DFT results

CuCr5S8 (F-43m) by r²SCAN -> real part of the relative permittivity at 633 nm 9.7, imaginary part of the dielectric constant at a wavelength of 633 nm 5.6
MgHf4Co5 (P4/mmm) by r²SCAN -> mean Mg Bader volume 5.8 Å³, mean Hf Bader volume 14.0 Å³, mean Co Bader volume 18.9 Å³
YGeSe (I4/mmm) by r²SCAN -> bare plasma frequency ωpl 5.17 eV, rms electron group velocity at EF 8.38 ×10⁵ m/s, ρ·λ 18.6 ×10⁻¹⁶ Ω m², minimum plasma frequency 0.90 eV, maximum plasma frequency 6.30 eV, ρ0λ along the best axis 12.7 ×10⁻¹⁶ Ω m²
GdOs2Si2 (I4/mmm) by r²SCAN -> number of electrons in occupied 5d states per Gd atom 2.1, mean energy of the filled gadolinium 5d states measured from the Fermi level -2.96 eV, number of electrons in occupied 4f states per Gd atom 7.1, mean energy of the filled gadolinium 4f states measured from the Fermi level -5.04 eV, number of electrons in occupied 5d states per Os atom 7.2, mean energy of the filled osmium 5d states measured from the Fermi level -2.68 eV